Calculated properties

- C10H8N6Se2Zn (space group Cmce): r2SCAN+rVV10 shifted to the HSE06 gap refractive index along the a axis at 589 nm 1.74, refractive index along the b axis at 589 nm 1.88, c-axis refractive index at 589 nm 2.16